Computed values

CoAg (P-6m2), (11-20) surface, 6.7 Å film by DFT-PBEsol (remark: doubtful) → spin polarisation near the Fermi level -76.64 %
PbGeS3 (P21/c), sheet, 1 layer by rev-vdW-DF2 → ionization energy 6.1 eV
MnP-type nickel monosilicide(001) surface, 5.6 Å film by AM05 → calculated band gap 0.0 eV; vs measured: bulk NiSi (Pnma): band gap = 0 eV (metallic, no gap)
In2GaAl3N6(10-10) surface (P31m), 14.8 Å film by DFT-PBE → calculated smallest direct gap 1.299 eV
CoNiSi2 (P21), (001) surface, 13.3 Å film by DFT-PBEsol → surface energy 1.5 J/m2
face-centered cubic thorium(110) surface, 10.5 Å film by r2SCAN+SOC (remark: doubtful: it includes the strain energy of another functional's geometry) → surface energy 1.4 J/m2
Al4P3As (R3m), Se substituting for P (site 2 of 3), 1 in 12 by MACE-MPA-0 (machine-learned potential) → substitution energy 0.1 eV
cristobalite-type boron phosphate, neutral vacancy on the B sublattice (V(B)), 30-atom cell, from the pure elements by vdW-DF-cx (remark: doubtful: it includes the strain energy of another functional's geometry) → defect formation energy 11.4 eV
Li2MnFeAs2O8 (Pmc21) by DFT-PBE (remark: not the ground state) → net moment 0.6 μB/atom
chromium tribromide, free-standing 2D crystal by WC → net moment 0.8 μB/atom
Mo2AsP(010) surface (Pmc21), 19.2 Å film by DFT-PBE → mean distance to the nearest neighbour 2.459 Å, distance between the film's outermost nuclei 17.82 Å, shortest distance between two atoms 2.335 Å
PrNi2B2C(100) surface (I4/mmm), 3.6 Å film by DFT-PBEsol → surface energy 2.2 J/m2
zinc blende ZnS (F-43m), Ga replacing Zn (Ga(Zn)), 1 in 16 by DFT-PBE → calculated widest gap near the Fermi level 1.627 eV, calculated gap between filled and empty levels 0.000 eV; vs measured: undoped ZnS (cubic, F-43m): band gap = 3.68 eV (298 K)
Ta4MoS10 (Cm), sheet, 1 layer by PBE+D3(BJ) → density of states within about 0.2 eV of the Fermi level 0.498 states/eV per atom
indium nitride, film with its surfaces parallel to the (110) planes, about 8 Å thick by DFT-HSE06 (remark: doubtful: this k-mesh is coarse for a metal) → work function 4.8 eV
Re2SiGe(100) surface (P21), 9.6 Å film by DFT-PBE (remark: doubtful: it includes the strain energy of another functional's geometry) → surface energy 1.8 J/m2
In2Al3As5 (Imm2), (100) surface, 6.2 Å film by PBE0@PBE → ionization energy 5.9 eV
alpha-quartz germania(0001) surface, 5.7 Å film by DFT-PBEsol → ionization energy 8.2 eV
titanium nitride(001) surface, 4.2 Å film by WC (remark: doubtful: it includes the strain energy of another functional's geometry) → surface energy 1.6 J/m2
BAlP2 (P-4m2), Zn substituting for Al, 1 in 8 by DFT-PBEsol → substitution energy 0.7 eV
titanium (Fm-3m) by DFT-PBEsol → density of states within about 0.2 eV of the Fermi level 1.726 states/eV per atom, mean Fermi velocity 3.388 10⁵ m/s
CrP, (100) film, about 8 Å thick, with Sb for the outermost P by DFT-PBE → net moment 0.1 μB/atom
Ta2NbSi6 (C222) by DFT-r2SCAN (remark: doubtful: it includes the strain energy of another functional's geometry) → energy of formation -0.5 eV/atom
Ta2VN3 (P3) by DFT-PBE → energy of formation -1.1 eV/atom